intermetallic TlBi [P4/mmm]
functional: r2SCAN-L
V/N: 32.6 Å^3/atom

intermetallic ScZrW4 [F-43m], biaxially strained by -0.75% in the (111) plane
functional: PET-OMAD-S (machine-learned potential)
strain energy: 2.093 meV atom⁻¹
mean in-plane normal stress in the tension-positive convention: -2.452 GPa

Rh4Sn7Pb [P-43m]
functional: r2SCAN-L
formation energy: -0.31 eV/atom

zinc cadmium arsenide ZnCdAs4 [P2/m]
functional: r2SCAN meta-GGA
V/N: 20.5 Å^3/atom

lanthanum nickel zinc silicide LaNiZnSi [R3m], fixed LaNiZnAl cell
functional: HSE12+SOC
density of states N(E) averaged over approximately EF ± 0.2 eV: 0.515 states/eV per atom
mean Fermi speed: 4.963 10⁵ m/s

Sr2RhAg [P4/mmm]
functional: DFT (PBEsol)
mean Fermi speed: 5.139 10⁵ m/s
Drude plasma energy ħω_p averaged over directions: 3.502 eV
in-plane Drude plasma frequency: 3.409 eV
Drude ħω_p (c-axis component): 3.682 eV
directionally averaged resistivity–mean free path product: 26.23 10⁻¹⁶ Ω m²
basal-plane resistivity scaling figure of merit (ρ0λ): 25.50 10⁻¹⁶ Ω m²

TaCu3 [P63/mmc]
functional: r2SCAN meta-GGA
V/N: 13.2 Å^3/atom

rock-salt ZrN [Fm-3m], uniaxially strained by +2.4% along [001], zero transverse strain
functional: DFT-LDA
density of states N(E) averaged over approximately EF ± 0.2 eV: 0.324 states/eV per atom
mean Fermi speed: 10.30 10⁵ m/s
strain energy: 11.78 meV atom⁻¹
uniaxial stress (tension positive): 12.90 GPa